compound; symmetry; theory; remark; volume [Å³/atom]
orthorhombic CoPt5; Cmmm, orthorhombic; PET-OMat-S (machine-learned potential); -; 15.0
monoclinic Sr2CaI6; C2/m, monoclinic; r2SCAN+D3(BJ); -; 44.3
tetragonal TaAu; P4/mmm, tetragonal; r2SCAN; -; 17.3
orthorhombic ordered W0.75Mo0.25S2; Imm2, orthorhombic; GFN1-xTB (tight binding); doubtful: it relaxed to a cell whose proportions differ from the given one's by over 8%; 17.2
Ni2In-type MnNiSi; -; r2SCAN; doubtful; 12.0
hexagonal Pt2PbGe2; P63/mmc, hexagonal; HSE06; -; 19.6
tetragonal Ti2MnRh2CuGa2; P-4m2, tetragonal; PET-OMat-S (machine-learned potential); -; 13.8
orthorhombic Hf3SiO; Cmcm, orthorhombic; r2SCAN; -; 15.8